DFT results

| formula | symmetry | case | functional | result |
|---|---|---|---|---|
| TiVSi4(010) surface | Amm2 | 8.7 Å thick layer | PET-OMAD-S (machine-learned potential) | surface energy per unit area 2.0 J m⁻² |
| CaCoNiAs2 | I-4m2 | (100) surface, 4.0 Å film | DFT-PBEsol | ⟨dNN⟩ 2.328 angstrom; slab thickness d between the centres of the outermost atoms 3.091 angstrom; minimum interatomic distance 2.221 angstrom |